| compound | space group | system | theory | remark | result |
|---|---|---|---|---|---|
| Ga-substituted wurtzite Al₀.₆₇Sc₀.₃₃N (8.33% cation-site substitution) | - | (0001) film, +3% epitaxial strain, one Al₂₈Sc₁₆Ga₄N₄₈ SQS supercell | GGA-PBEsol | the same calculation in HSE06 missed its lab check | calculated band-gap energy (counting any defect levels) 2.38 eV |
| Pca2₁ ZrO₂ with 6.25% Yb on cation sites, compensated by vacancies on 1.56% of O sites | - | zero stress, one Zr₃₀Yb₂O₆₃ special quasirandom structure (SQS) | r2SCAN+rVV10 | - | effective coordination number of Yb 6.4; average bond length of Yb 2.231 Å; effective coordination number of Zr 6.7; average bond length of Zr 2.144 Å; effective coordination number of O 3.4; average bond length of O 2.147 Å |
| electron-induced ion-pair dissociation of gaseous CoH(CO)₃ into CO⁺ and CoH(CO)₂⁻ | - | - | B2GP-PLYP-D3(BJ)//ωB97X-D3(BJ) | not checked against measurements; the double hybrid and the other functionals disagree; spin-contaminated | thermochemical onset at 0 K 16.11 eV |
| aqueous cleavage of the Si-H bond of Si(OSiH3)3-H (a cluster model of silicon's native oxide) by water | - | extra explicit H2O: 3, medium: pure water, mechanism: associative | B3LYP-D4/C-PCM | this method missed its lab check | G(top) − G(bottom) at 25 °C for the two points that set the ωB97M-V barrier 122.4 kJ mol⁻¹ |
| Ru self-diffusion along the coincidence interface of Ru(0001) with Ti(0001) | - | 16:13 surface unit cells, twist angle 13.9°, in-plane strain in Ti of 2.2% and 2.2% | RPBE | the same calculation in r2SCAN missed its lab check; an idealized interface; metastable, as the host can rebuild around the defect | V_Ru formation energy 1.95 eV; self-interstitial formation energy in Ru 0.32 eV |
| tantalum carbide | Fm3̄m | F bound to the Ta vacancy, F coordinated by 5 Ta and 7 C, host C displaced from the lattice sites | PBEsol on rescaled r2SCAN geometries | not checked against measurements | interstitial F–vacancy binding energy without zero-point correction (positive = attractive) 3.52 eV; energy released when the vacancy captures an interstitial F atom (positive if exothermic, with r²SCAN zero-point correction) 3.53 eV |
| clean Pd(111) | - | surface Pd atom (bonded to 9 Pd; level with the surface's top heavy atom; one of 16 alike) | PBEsol ΔSCF on r2SCAN+rVV10 geometries | - | EB(Pd 3d5/2) (EF = 0, calibrated to one experimental line) 334.79 eV; XPS chemical shift of Pd 3d5/2 from the substrate component -0.29 eV |
| RuO on CsCl-type RuSi(110) terminated by both Ru and Si | - | - | r2SCAN+rVV10//rev-vdW-DF2 | the same calculation in rev-vdW-DF2 missed its lab check | ΔEf (vs. Ru(s), H₂O(g), H₂(g)) 1.93 eV |
| bare TiN(100) | - | reaction Mo(NtBu)2(NMe2)2 → Mo(NtBu)2(NMe2)* + NMe2* (Mo(NtBu)2(NMe2)2 = bis(tert-butylimido)bis(dimethylamido)molybdenum) at a full inhibitor layer of pyridine (bound by pyridine → C5H4N* + ½ H2; 4.5 per nm²), less one molecule per cell,, 1.78 nm² cell | rev-vdW-DF2//r2SCAN+rVV10 | not checked against measurements; a product has no bond to the surface, and might desorb | ΔE, separated reactants → adsorbed products 0.70 eV |
| gas-phase reaction Mo(cyclo[CH2CHCHCHCHCHCH])(CO)2 + Si(NH2)4 → MoH(cyclo[CH2CHCHCHCHCHCH])(NHSi(NH2)3)(CO)2 | - | second reactant: a molecular model of an amino group; surface modeled: silicon nitride | ωB97M-V//ωB97X-D3(BJ) | - | transmission coefficient κ (Eckart tunneling, highest TS, 100 °C) 1.5; transmission coefficient κ (Eckart tunneling, highest TS, 200 °C) 1.3; transmission coefficient κ (Eckart tunneling, highest TS, 300 °C) 1.2; transmission coefficient κ (Eckart tunneling, highest TS, 400 °C) 1.1 |
| gaseous MoO2Cl2(AsH3)⁻ | - | doublet, in loosely held pieces, anion of: (arsine)dichlorodioxomolybdenum | ωB97X-D3(BJ) | - | charge on the Mo atom from Hirshfeld population analysis (HPA) 0.65 e; charge on each oxygen atom by Hirshfeld partitioning -0.43 e; charge on each chlorine atom by Hirshfeld partitioning -0.35 e; Hirshfeld ρs(Mo) 0.78; unpaired spin population on each oxygen from Hirshfeld analysis 0.03; unpaired spin population on each chlorine from Hirshfeld analysis 0.07 |
| the gas-phase dissociation TeCl(OiPr) → TeCl + OiPr | - | - | PBE0-D3(BJ)//ωB97X-D3(BJ) | not checked against measurements | 0 K bond dissociation energy 2.19 eV |
| silicon | - | (Se_Si + Hᵢ) complex, net spin moment: 0 μB for charge +1, 1 μB for charge 0 | HSE06 + one-dimensional multiphonon theory | depends on the cell's size; from an extrapolated curve; near or past the s-wave limit, so it only shows fast capture; such values missed their lab check badly, and real capture can be far faster | σn (direct multiphonon, 300 K, q = +1) 1.8e-13 cm²; σn (direct multiphonon, 150 K, q = +1) 4e-13 cm²; σn (direct multiphonon, 450 K, q = +1) 1e-13 cm²; electron trapping coefficient at room temperature via direct multiphonon emission, trap charge state +1 prior to capture 3.7e-06 cm³/s; Eσ for electron capture near 300 K, initial charge state q = +1 -0.03 eV |
| bare monoclinic HfO2(001) | - | ordered monolayer of the phosphonic acid C10H6F17O3P (R-PO(OH)2 → RPO3H* + H*, R = 1H,1H,2H,2H-perfluorodecyl, H* on a surface anion) | rev-vdW-DF2 | this kind of calculation missed its lab check; at one density or more, includes a rearrangement of the surface; at one density or more, protons moved, so the layer isn't quite the equation's product; at one density or more, the reference surface relaxed to a lower form | grafting density σ with minimum energy per molecule (σ = 1.9, 2.53 or 3.79) 1.90 molecules/nm² |
| clean Ru(0001) | - | ordered monolayer of the alcohol C18H38O (R-OH → RO* + ½ H2, R = octadecyl), coverage 3.97 molecules nm⁻², 1 per surface cell | rev-vdW-DF2 | - | number of gauche torsions along the tails, Ng 0 per cell; number of adsorbate–surface bonds averaged over the molecules 3 per molecule; mean bonding distance between oxygen in the molecule and ruthenium in the surface 2.18 Å |
| gaseous PtBr(CO)2 | - | name: bromodicarbonylplatinum | ωB97X-D3(BJ) | - | charge on the Pt atom from Hirshfeld population analysis (HPA) 0.23 e; charge on the Br atom from Hirshfeld population analysis (HPA) -0.29 e; min. signed Hirshfeld charge on one CO ligand 0.01 e; most positive Hirshfeld charge on a single CO ligand 0.05 e; Hirshfeld ρs(Pt) 0.62; Hirshfeld ρs(Br) 0.17 |
| isolated neutral Ar–Kr diatomic system | - | lowest-lying state found, central collision (b = 0), energy in the centre-of-mass frame | scalar-relativistic ωB97M-V | the same calculation in r2SCAN missed its lab check on noble gases' repulsion below 80 eV | closest-approach distance at 1000 eV 0.537 Å; closest-approach distance at 3000 eV 0.3622 Å |
| a-Si:H with 10 at.% H (H₁₂Si₁₀₈ model) | - | reaction Si-H + H2 → Si-H + H2 of one molecule with one Si-H bond, at one 1.5 Å bond picked for a low transition state, with the attacked Si bonded to 1 H and 3 Si, and the leaving H to 1 Si, at the transition state | r2SCAN+rVV10 | a learned potential made the glass; other bonds change too; the highest of 2 saddles; a higher saddle may lie on the way | Bader charge on the attacked Si atom -0.21 e; Bader effective charge of the departing H atom -0.29 e; q_Bader(attacking H of the molecule) -0.61 e; Bader charge on the transferred H atom 0.13 e |
| Ti substituting for Al at the Σ3 (111)[1-10] symmetric tilt grain boundary in CsCl-type RhAl | - | one solute atom per 0.61 nm² | RPBE | not checked against measurements; the fracture surfaces are metastable | free-surface minus interface segregation energy per solute atom (Rice-Wang, negative = embrittling), with the most stable site on either fracture surface -0.42 eV |
| amorphous mixed oxide of indium, gallium and zinc in the atomic proportions 4:2:3 | - | Zn atom (bonded to 4 O; to 3 O without the defect; 3.88 Å from the defect) at an O vacancy holding one H (charge -1; as H on metal; the missing O was bonded to 2 In and 2 Zn; nearest metals Zn at 1.8 Å, Zn at 1.9 Å, In at 2.1 Å, In at 2.5 Å and Zn at 3.6 Å) | LAK on r2SCAN geometries | such values missed their lab check; a learned potential made the glass; it may ionize in a larger cell; metals trap two of the electrons, and in HSE06 such forms are almost never as stable as charge +1 | ⁶⁷Zn quadrupolar coupling constant C_Q 21.2 MHz |
| gaseous MnI(CO) | - | name: carbonyliodomanganese | PBE0-D3(BJ)//ωB97X-D3(BJ) | not checked against measurements; probably a little low, as the bonds to iodine come out too short | vertical detachment energy (VDE) of the anion 1.64 eV |
| I abstraction from SiI₂OCH(CH₂N(CH₃)₂)(CH₃)* by the Si-terminated NiSi₂(111) surface to give SiIOCH(CH₂N(CH₃)₂)(CH₃)* and I* | - | - | harmonic transition-state theory on optB88-vdW//rev-vdW-DF2 | the same calculation in rev-vdW-DF2 missed its lab check on barriers | log10 of the forward rate constant in s⁻¹ at 200 °C 7.1; log10 of the forward rate constant in s⁻¹ at 300 °C 8.1; log10 of the forward rate constant in s⁻¹ at 400 °C 8.8; log10 of the reverse rate constant in s⁻¹ at 300 °C, per site at unit coverages 8.3 |
| alpha-quartz silica | P3₂21 | Ir_Si center, net spin moment: 2 μB for charge -3, 1 μB for charge -4 | HSE | the spin is unsure; an unsure charge correction; such values missed their lab check | E_rel (q = -3, from the q = -4 geometry) 1.00 eV; Huang-Rhys parameter for charge state -3, from the relaxed geometry of charge state -4 24; ħω_eff, charge state q = -3, along the -3/-4 configuration coordinate 31 meV; E_rel (q = -4, from the q = -3 geometry) 1.03 eV; Huang-Rhys parameter for charge state -4, from the relaxed geometry of charge state -3 25; ħω_eff, charge state q = -4, along the -3/-4 configuration coordinate 32 meV |
| neutral THF loss from gaseous SiF₄(thf) upon electron attachment to give SiF₄⁻ | - | thf: tetrahydrofuran | B2GP-PLYP-D3(BJ)//ωB97X-D3(BJ) | not checked against measurements | thermochemical onset at 0 K 0.65 eV |